Formula, System, Theory, Remark, net Rh growth per cycle at 100 °C [atoms/nm²]
"thermal ALD of Rh on Rh(100) from Rh(CH2CHCHCH2)Cp, then O2, then H2", "doses: 10 Pa for 2 s then 100 Pa for 10 s then 100 Pa for 10 s, with 5 s purges", a mean-field microkinetic model on rev-vdW-DF2 (worse than guessing on published processes), "this model missed its lab check; the precursor already loosens a ligand as it lands; the model has no sink for the precursor's carbon, so any that stays limits growth; saturation is unsure, as dense layers rebuild the surface; self-limited growth, with solid C favoured; not yet steady", 0.17